compound	case	method	remark	Ea relative to separately adsorbed reactants [eV]
the reaction RhCl(PF3)2* + Al* → Rh(PF3)2* + AlCl* on Rh(211)	-	RPBE//rev-vdW-DF2	a bond is so stretched that an adsorbate may be little more than its pieces; the barrier may be far too high, as the path may not begin at the reactant's lowest pose; the path may not begin at the reactant's pose; further bonds break past the saddle	0.73
reaction Cu(Me-amd)* + H* → Cu* + HMe-amd* on Al/Cu-terminated η2-CuAl(001) (axes b < c < a)	HMe-amd: N,N'-dimethylacetamidine, Me-amd: N,N'-dimethylacetamidinate	RPBE//rev-vdW-DF2	the saddle is only one stage's, and another may be higher; DFT didn't follow the whole path	1.42
elementary step HfI₄* + H* → HfI₃* + HI* on Hf/N-terminated HfN(100)	-	optB88-vdW//rev-vdW-DF2	the same calculation in rev-vdW-DF2 missed its lab check; freeing the products takes more than this barrier; a reactant or product has no intact minimum	2.74
reaction MoH2Cp2* + O* → MoH2(Cp)* + cyclo[CH(O)CHCHCHCH]* on Mo(110)	-	r²SCAN+rVV10//rev-vdW-DF2	the same calculation in rev-vdW-DF2 missed its lab check; an adsorbate's ring lies on the surface, and has nearly left its metal	2.70
reaction IrCp(CO)2* + O* → Ir(cyclo[CCHCHCHCH])(CO)2* + OH* on Ir(100)	-	r²SCAN+rVV10//rev-vdW-DF2	the same calculation in rev-vdW-DF2 missed its lab check; an adsorbate's ring lies on the surface, and has nearly left its metal	1.35
ZrBr₄* + AlCl₂* → AlBrCl₂* + ZrBr₃* on the Al-terminated D023 ZrAl₃(110) surface	-	rev-vdW-DF2	this method missed its lab check	0.68
elementary step RuO(OH)* + H* → RuO* + H₂O* on Al/Ru-terminated RuAl(110)	-	RPBE//rev-vdW-DF2	the saddle is only one stage's, and another may be higher; DFT didn't follow the whole path	1.68
reaction Ni(Cp)* + H* → Ni* + CpH* on Al-terminated Ni2Al3(10-11)	-	optB88-vdW//rev-vdW-DF2	the same calculation in rev-vdW-DF2 missed its lab check; the saddle is only one stage's, and another may be higher; DFT didn't follow the whole path	2.20
reaction TaHCp2(NH)* + H* → TaCp2(NH)* + H2* on N-terminated ε-TaN(10-11)	-	rev-vdW-DF2	this method missed its lab check; the barrier may be far too high, as the path may not begin at the reactant's lowest pose; the path's real top is probably higher; probably too high; only an estimate, as no saddle converged; a reactant or product has no intact minimum	2.06
aluminum-assisted abstraction RuF₅* + Al* → RuF₄* + AlF* on Ru(0001) precovered with 13.8 Al per nm²	periodic surface cell of 1.02 square nanometres	rev-vdW-DF2	this method missed its lab check on clean surfaces' barriers; an adsorbed state may be short-lived; it may split as it lands; the surface itself rearranges; the barrier may be too high, as the path starts above the reactants' lowest state; further bonds break past the saddle	1.32
the reaction Mo(N(CH3)2)4* + H* → Mo(N(CH3)2)3* + HN(CH3)2* on Si-terminated tetragonal MoSi2(112)	-	optB88-vdW//rev-vdW-DF2	the same calculation in rev-vdW-DF2 missed its lab check; the surface itself rearranges; the barrier may be far too high, as the path may not begin at the reactant's lowest pose; only an estimate, as no saddle converged; further bonds break past the saddle	1.65
surface reaction of adsorbed TiCl₄ with adsorbed H, giving adsorbed TiCl₃ and HCl, on Si-terminated C54-TiSi₂(111) carrying 17.6 pre-adsorbed H per nm²	periodic surface cell of 1.36 square nanometres	optB88-vdW//rev-vdW-DF2	the same calculation in rev-vdW-DF2 missed its lab check on clean surfaces' barriers; the surface itself rearranges; the layer has a lower arrangement that the search missed; the barrier may be too high, as the path starts above the reactants' lowest state; the layer rearranges into a higher form than its reference, and a lower one may exist; the search may have missed a lower arrangement of the layer; may include a further rebuilding of the surface	2.00